Calculated properties

We ran r2SCAN+rVV10 on GdBr2Cl [C2/m] and found that its formation energy per atom is -2.26 eV per atom.